Computed values

With r²SCAN, we obtain for a neutral vacancy on the aluminum sublattice (VAl) (site 3 of 3) in tetragonal Al4 Ca2 Pd3 Pt1 (#115) (30-atom cell) a density of states N(E) averaged over approximately EF ± 0.4 eV of 0.418 states/eV per atom. With OFR2, we obtain for S substituting for I in Cs2TaI6 (Fm-3m) (1 in 24) a density of states N(E) averaged over approximately EF ± 0.4 eV of 0.672 states/eV per atom. With HSE06, we obtain for Hf substituting for Zr in ZrV2Ga4 (I4/mmm) (1 in 4) a density of states N(E) averaged over approximately EF ± 0.4 eV of 0.310 states/eV per atom. With HSE06, we obtain for carbon on the nitrogen site (CN) in cubic Ca3 Mg1 N1 (#221) (1 in 7) a density of states N(E) averaged over approximately EF ± 0.4 eV of 0.526 states/eV per atom. With HSE06, we obtain for Heusler Co2MnGa (Fm-3m) a density of states N(E) averaged over approximately EF ± 0.4 eV of 0.329 states/eV per atom, an electron spin polarization in an energy window around EF of -24.16 % and a maximum spin magnetic moment on a single atom of 3.998 Bohr magnetons. Measurements on it find an ordered moment of 3 μB (L21, for Mn). With HSE06, we obtain for iridium on the niobium site (IrNb) (6-fold site) in tetragonal Nb3 Si2 (#127) (8.33% Ir) (remark: doubtful: the average over energy may be far from the value at the Fermi level itself, and can even change the other way) a density of states N(E) averaged over approximately EF ± 0.4 eV of 0.425 states/eV per atom. Calculations on rock salt InAs with LDA yield a density of states N(E) averaged over approximately EF ± 0.4 eV of 0.543 states/eV per atom. With r²SCAN, we obtain for a neutral Mo vacancy in Mo6PtGa (Pm-3) (32-atom cell) a density of states N(E) averaged over approximately EF ± 0.4 eV of 0.728 states/eV per atom. Calculations on germanium on the aluminum site (GeAl) (next to 2 Co, 2 Ni and 4 Pt) in monoclinic Al6 Co1 Ni2 Pt3 (#12) (1 in 12) with HSE06 (remark: not the ground state) yield a density of states N(E) averaged over approximately EF ± 0.4 eV of 0.248 states/eV per atom, an electron spin polarization in an energy window around EF of -0.85 %, a net spin magnetic moment per cell of 3.53 Bohr magnetons and a maximum spin magnetic moment on a single atom of 1.753 Bohr magnetons. Calculations on germanium on the aluminum site (GeAl) in orthorhombic Al1 Cu4 Ti3 (#25) (1 in 4) with PBEsol yield a density of states N(E) averaged over approximately EF ± 0.4 eV of 0.633 states/eV per atom. With HSE12, we obtain for gallium on the gold site (GaAu) in tetragonal Au1 Fe2 Rh1 (#123) (1 in 8) (remark: doubtful: the cells may be in different spin or electronic states, so their differences needn't come from the stated change) a density of states N(E) averaged over approximately EF ± 0.4 eV of 0.273 states/eV per atom, an electron spin polarization in an energy window around EF of -42.78 %, a net spin magnetic moment per cell of 60.08 Bohr magnetons and a maximum spin magnetic moment on a single atom of 3.581 Bohr magnetons. With PBEsol, we obtain for hafnium on the cobalt site (HfCo) in C15 TiCo2 (1 in 16) a density of states N(E) averaged over approximately EF ± 0.4 eV of 1.395 states/eV per atom.